Crystal  Symmetry  Case  Method  Remark  Result
h-BN  P63/mmc  Ce on B's site, in the growth that favours it most, with chemical potentials relative to the elements of -1.67 eV for Ce and -0.91 eV for B  r2SCAN+rVV10 with HSE06 band edges  not converged with the cell's size; the defect may not keep this charge in a larger cell; an unsure finite-size correction; not checked against measurements  formation energy at the VBM for charge state +2 2.97 eV
4H-carborundum  -  cadmium-for-carbon substitution, substitutional 2b site bonded to 4 Si, mean bond length at the site 1.88 Å, chemical-potential limit that minimises the formation energy, μ_Cd − μ_Cd(elemental) = 0 eV, μ_C − μ_C(elemental) = -0.59 eV  r2SCAN with HSE06 band edges  not converged with the cell's size; not checked against measurements  formation energy at the VBM for charge state +2 5.94 eV; formation energy at the VBM for charge state +1 7.49 eV; formation energy at the VBM for charge state 0 9.46 eV; formation energy at the VBM for charge state -1 12.21 eV; formation energy at the VBM for charge state -2 15.38 eV; formation energy (E_F = E_g/2) 9.06 eV
tetragonal zirconium oxide  -  lead-for-zirconium substitution, best-case growth conditions for incorporation, μ_Pb = -1.39 eV and μ_Zr = -8.96 eV with the elemental standard states as zero  r2SCAN with HSE06 band edges  not checked against measurements  formation energy at the VBM for charge state 0 1.08 eV; formation energy at the VBM for charge state -1 4.41 eV; formation energy at the VBM for charge state -2 7.22 eV; formation energy (E_F = E_g/2) 1.08 eV